Simulation summary

NH2/NH-terminated amorphous Si3N4 (4.3 NH2/nm², 4.3 NH/nm²), MoO2Cl2 adsorbed on a full inhibitor layer of butylamine (bound by BuNH2 → C4H11N*; 1.7 per nm²), less one molecule per cell,, 1.16 nm² of surface per supercell by r2SCAN+rVV10 (remark: one patch of a glass that a learned potential made; the slab has a lower form) → d_min(O_molecule–H_surface) 1.81 angstrom, d_min(Mo_molecule–N_surface) 2.25 angstrom, height of the precursor Mo atom above the topmost heavy atom of the undisturbed layer -1.4 angstrom, net Bader charge of the adsorbed molecule -0.27 e
amorphous SiO2 film surface with an areal OH density of 4.1/nm², Si(NCO)4 adsorbed, 1.45 nm² of surface per supercell by r2SCAN+rVV10 (remark: one patch of a glass that a learned potential made; the reference surface relaxed to a lower form; the slab has a lower form) → d_min(O_molecule–H_surface) 1.94 angstrom, net Bader charge of the adsorbed molecule 0.00 e